Simulation summary

Crystal & Symmetry & System & Functional & Work function [eV] \\
\hline
PtAu$_{5}$Ag$_{4}$ & P4/mmm, no. 123 & (101) surface plane, d$_{slab}$ = 11.3 Å & LDA & 4.95 \\